CdAg2GeSe4 in I-4
functional: r2SCAN+rVV10
cell volume per atom: 26 Å³/atom

Ga2SiO5 in C2/c
functional: r2SCAN
cell volume per atom: 9 Å³/atom

Al4Mg19La6 in F-43m
functional: r2SCAN
ρ_calc: 3.19 g/cm3
formation energy with respect to competing phases: 39 meV atom⁻¹
cohesion energy: 2.60 eV per atom
density of states at the Fermi level: 0.42 per eV per atom

IrPt3Sb4 in P-3m1, (10-10) surface
functional: r2SCAN
surface energy γ: 0.7 J m-2

SbB3O6 in P212121
functional: r2SCAN+rVV10
ρ_calc: 3.15 g/cm3
formation energy with respect to competing phases: 70 meV atom⁻¹
cohesion energy: 6.13 eV per atom

ZnPt2 in Pmma, (001) surface
functional: PBEsol
work function Φ: 5.3 eV

Al7Cu24As in Pm-3m
functional: r2SCAN
cell volume per atom: 12 Å³/atom

Gd3BiO3 in C2/m
functional: r2SCAN
cell volume per atom: 20 Å³/atom

W4Ta in I4/mmm, (112) surface
functional: r2SCAN
work function Φ: 4.4 eV

AlAuLi in F-43m, (331) surface
functional: r2SCAN
surface energy γ: 0.6 J m-2

RhNi7As7Se8S in P1, (100) surface
functional: r2SCAN
surface energy γ: 0.4 J m-2

Cd2HgTe3 in Cmc21
functional: r2SCAN+rVV10
ρ_calc: 6.45 g/cm3
formation energy with respect to competing phases: 8 meV atom⁻¹
cohesion energy: 2.21 eV per atom

Ba2Cu4AlSi in P-3m1
functional: r2SCAN
enthalpy of formation: -0.3 eV per atom

ZnLa2O4 in I4/mmm
functional: r2SCAN+rVV10
net magnetization: 0.0 μB/atom

Hf4Sc2KB10O2 in P-6m2
functional: r2SCAN
ρ_calc: 8.01 g/cm3
cohesion energy: 6.72 eV per atom
density of states at the Fermi level: 0.193 per eV per atom

NiNd2GeO6 in P21/c
functional: r2SCAN
cell volume per atom: 12 Å³/atom

Zr3O3N2 in C2
functional: r2SCAN
enthalpy of formation: -2.9 eV per atom

HfLi2N2 in P-3m1, neutral N vacancy defect (v_N)
functional: r2SCAN
vacancy-induced change in total magnetic moment: 0.00 μ_B

Ti2NiO5 in Cmcm
functional: r2SCAN+U
calculated direct band gap: 2.52 eV

Mn2Co2NiRhSn2 in P-4m2, neutral Co vacancy, Co-rich
functional: r2SCAN
formation energy E_f: 0.1 eV

SnPbSe2 in Cm
functional: vdW-DF3-opt2
enthalpy of formation: -0.5 eV per atom

AlScSF4 in P4/mmm
functional: r2SCAN
calculated electronic band gap: 1.3 eV

LiCu7Mo3O20Cl in P1
functional: HSE06
cell volume per atom: 13 Å³/atom

Fe2Si in P-3m1
functional: r2SCAN
ρ_calc: 6.99 g/cm3
cohesion energy: 4.85 eV per atom
measured: Fe2Si (phase not stated): density = 7 g/cm³

MoCu2Te4 in I-43m
functional: r2SCAN
bulk modulus K: 16 GPa

Al4Ir3CoY4 in Pm
functional: r2SCAN
ρ_calc: 8.07 g/cm3
formation energy with respect to competing phases: 43 meV atom⁻¹
cohesion energy: 5.59 eV per atom
density of states at the Fermi level: 0.46 per eV per atom

Ca3Y3ScMg22 in R3m
functional: r2SCAN
enthalpy of formation: -0.1 eV per atom

LiCuTe in F-43m
functional: r2SCAN+rVV10
Eb (hydrogenic donor): 19.2 meV
effective Bohr radius of a hydrogenic donor: 24.9 angstrom
total (electronic + ionic) dielectric constant ε0 for screening of a point charge: 14.3

AgI in C2/c
functional: HSE06+D3
net magnetization: 0.0 μB/atom

Ni3W3C in Fd-3m, (211) surface, no spin
functional: r2SCAN
surface energy γ: 2.9 J m-2

GaRa3N3 in Pnma, (010) surface
functional: r2SCAN
surface energy γ: 0.4 J m-2

GaIr2Mg3LiGe in P-3m1, (0001) surface
functional: r2SCAN+rVV10
work function Φ: 2.9 eV